Calculated properties

- a parallel bilayer of GaSe sliding from AbbA BccB to AbbA CaaC stacking, under a vertical pressure of 8 GPa, sites lettered from the bottom, anions in capitals: r2SCAN+rVV10 (remark: this method missed its lab check) shear soliton width (Frenkel-Kontorova model) 1.89 nm
- atom of chlorine in place of silicon at the coincidence boundary between Si-terminated (111) CoSi2 and Ta-terminated (0001) TaN of the WC structure type, solute coverage 1 atom per 0.86 nm², 7:12 coincidence cell, 10.9° rotation, TaN strained -2.2% and -2.2%: GGA-PBEsol (remark: the same calculation in r2SCAN missed its lab check; an idealized interface, with no sites tried inside the TaN; the conductor would break within itself first) ΔW_sep per solute atom (Rice-Wang), solute on the TaN fracture surface, negative for embrittlement -3.23 eV
- monoclinic ZrO2 [P21/c], Ge on Zr's site next to Si on Zr's site, charge 0, atom: Si with 4 O at 1.65 to 1.71 Å, part of the defect: PBEsol ΔSCF on r2SCAN geometries (remark: such values missed their lab check; the frozen core may make Si's shifts 10 to 20% too large) Si 2p BE shift referenced to the silicon-on-zirconium defect with charge 0 -0.17 eV
- gas-phase ion-pair formation e⁻ + Pt(CO)2(NCMe) → Pt(CO)(NCMe)⁻ (rearranged) + CO⁺ + e⁻, NCMe: acetonitrile: ωB97M-V//ωB97X-D3(BJ) (remark: not checked against measurements; unsure, as CCSD(T) disagrees) thermochemical onset at 0 K 14.41 eV
- amorphous In-Ga-Zn oxide (In:Ga:Zn = 4:2:3), O atom (of a hydroxyl; neighbours Zn at 1.97 Å (which has 4 O), In at 2.11 Å (5 O); H at 0.967 Å; 0.97 Å from the defect) at interstitial H (charge +1; as a hydroxyl; nearest metals Zn at 2.5 Å, In at 2.6 Å, Ga at 2.6 Å, In at 3.3 Å and Ga at 3.4 Å): r2SCAN with a full core hole (remark: such values missed their lab check; a learned potential made the glass; includes a lasting rearrangement of the glass) O K-edge onset energy relative to that of the same atom in the defect-free cell 1.29 eV, O K-edge absorption centroid shift relative to the same atom without the defect 0.76 eV
- HF-modified Ge(100) (1.6 HF nm⁻² added to the bare p(2×2) buckled-dimer surface), recoil ejection of GeF from the surface, center-of-mass impulse on GeF along the outward normal, with its Ge atom 1.68 Å below the highest atom and 3 Ge-Ge bonds to the substrate, cell area 1.28 nm², T = 0 K: r2SCAN molecular dynamics (remark: not checked against measurements) estimated final outward KE of escaped GeF following a recoil of 6.676 eV 0.35 eV, estimated final outward KE of escaped GeF following a recoil of 7.231 eV 0.97 eV
- an O vacancy with added 2 H near the interface of SiO2 on the polar faces of Al0.25Ga0.75N, 1.0 Å into the amorphous SiO2 from interface 1, the metal face, (0001), of Al0.25Ga0.75N against SiO2: r2SCAN meta-GGA (remark: one site in one model; not checked against measurements) binding energy (positive if bound) relative to 2 separate atoms of interstitial H 3.8 Å into the amorphous SiO2 (Fermi level at the CBM of Al0.25Ga0.75N) 1.44 eV
- hydroxylated monoclinic HfO2(-111), with 2.3 terminal OH and 2.3 bridging OH per nm², band of the antisymmetric C-H stretch of CH3 bonded to C (3 modes per cell) at the reacting site after the step O-H* + AlEt3 → O-AlEt2* + C2H6, 1.3 nm² cell: r2SCAN+rVV10 (remark: the product may have lower forms) mean bond distance of the stretching bonds 1.096 Å, interatomic force constant along the bond axis, from the Cartesian Hessian 29.0 eV/Å²
- ZnInGaO4 [#160], In-site Fe, ordered structure, charge state +1, 4 unpaired electrons, phonon-carrier scattering neglected, directionally averaged: PBEsol (partly with r2SCAN force constants) + T-matrix and Boltzmann transport (remark: the same calculation in r2SCAN missed its lab check on dopants that give free carriers; the defect's scattering is probably a little low; leaves out scattering by the defect's spin or reorientation; the change in the bonds probably reaches beyond the atoms calculated; the real, disordered material conducts heat much less well) critical defect concentration for a 10% drop in κL at room temperature 2.7e+19 cm⁻³, critical defect concentration for a 50% drop in κL at room temperature 5e+20 cm⁻³
- solid Cr(C7H5F3)(CO)3 (C7H5F3 has SMILES FC(F)(F)c1ccccc1), molecular crystal, SG P21/c, 4 f.u./primitive cell: rev-vdW-DF2 density 1.853 g/cm3, lattice parameter along the unique axis 11.450 Å, lowest optic mode frequency at the Brillouin-zone centre 24 cm⁻¹
- a free-standing (110) film of 4 cation layers cut from rutile (P42/mnm) GeO2, 2×1 cell, with 1 × (O replaced by 2 F) on each face per 36 Å² cell: r2SCAN on r2SCAN+rVV10 geometries (remark: not checked against measurements) surface energy γ (mean of both faces, relative to the crystal and free HF and H2O at 0 K) 0.43 J/m², formation energy relative to bulk rutile (P42/mnm) phase and gas-phase HF and H2O at 0 K 121.1 meV per cation, reaction energy ΔEr of the pristine film with HF, releasing H2O, per O replaced by 2 F (negative if favourable) -1.617 eV, absolute vacuum-level difference between the two surfaces 0.00 eV
- thermal ALD of ZrSi2 on Si-terminated ZrSi2(021) (axes c < a < b) from ZrCpCl3, then SiH3Cl, doses: 10 Pa for 2 s then 100 Pa for 10 s, with 5 s purges: a mean-field microkinetic model on RPBE//rev-vdW-DF2 (worse than guessing on published processes) (remark: this model missed its lab check; the model has no sink for the precursor's carbon, so any that stays limits growth; saturation is unsure, as dense layers rebuild the surface; no growth of ZrSi2; that may be false, as this functional puts deposition too far uphill; not yet steady) net Si growth per cycle at 400 °C 0.0061 atoms/nm², net Zr growth per cycle at 400 °C 0.00 atoms/nm²
- In-Ga-Zn oxide (amorphous, 2:1:3 metal atomic ratio), O atom (bonded to 2 In and 1 Zn; 3.96 Å from the defect) at an O vacancy holding one H (charge -1; as H on metal; the missing O was bonded to 2 In and 2 Zn; nearest metals Zn at 1.8 Å, Zn at 1.9 Å, In at 2.4 Å, In at 3.1 Å and Zn at 3.5 Å): r2SCAN meta-GGA (remark: not checked against measurements; a learned potential made the glass; the structure isn't a minimum in HSE06; it may ionize in a larger cell; metals trap two of the electrons, and in HSE06 such forms are almost never as stable as charge +1; without the cell's charged background, about 0.2 eV higher per unit of positive charge; with the core hole its sign may differ) O 1s XPS binding energy shift (initial-state approximation) referenced to the mean of all O sites in the defect-free film -0.59 eV, initial-state contribution to the O 1s binding energy shift, referenced to the same atom with no defect present -0.06 eV
- gas-phase ligand exchange between CuI and BCl3 to form CuCl and BCl2I: collision-limit rate theory on PW6B95-D3(BJ)//ωB97X-D3(BJ) (remark: not checked against measurements; no saddle was found, and the real rate may be far lower) log10 rate constant (upper bound, cm3 molecule-1 s-1, 100 °C, high-P limit) -19.2, log10 rate constant (upper bound, cm3 molecule-1 s-1, 200 °C, high-P limit) -17.0, log10 rate constant (upper bound, cm3 molecule-1 s-1, 300 °C, high-P limit) -15.6, log10 rate constant (upper bound, cm3 molecule-1 s-1, 400 °C, high-P limit) -14.5
- amorphous In-Ga oxide (In:Ga = 1:1), H atom (neighbours Ga at 1.64 Å (which has 4 O), In at 2.09 Å (5 O); nearest O at 2.48 and 2.54 Å) at an O vacancy with one H 3.3 Å away (charge -1; as H on metal; the missing O was bonded to 1 In and 2 Ga; the metals nearest to the vacant site are In at 1.5 Å, Ga at 1.7 Å, Ga at 2.7 Å, Ga at 3.5 Å and In at 3.7 Å): r2SCAN meta-GGA (remark: such values missed their lab check, which had only other elements; a learned potential made the glass; metals trap two of the electrons, and in HSE06 such forms are almost never as stable as charge +1) ²H QCC (C_Q) 0.068 MHz, asymmetry parameter η of the electric field gradient tensor 0.16
- (111) face of copper, initially clean, with 9.1 Cl per nm² added, one impact of a neutral 15 eV Ar atom, incidence along the normal, b = 1.83 Å to Cl at height 1.6 Å above the top and b = 1.97 Å to Cl at height 1.6 Å above the top, aimed 0.1 Å from the highest Cu atom, slab at 0 K, depths referenced to the host's highest atom, positive below, negative above: r2SCAN molecular dynamics (remark: one trajectory, not a mean) kinetic energy (KE) of the bombarding particle after 79.5 fs 0.17 eV, kinetic energy (KE) of the bombarding particle after 119.7 fs 0.30 eV, kinetic energy (KE) of the bombarding particle after 159.9 fs 0.35 eV, kinetic energy (KE) of the bombarding particle after 200.1 fs 0.39 eV, kinetic energy (KE) of the bombarding particle after 240.3 fs 0.46 eV, kinetic energy (KE) of the bombarding particle after 280.5 fs 0.54 eV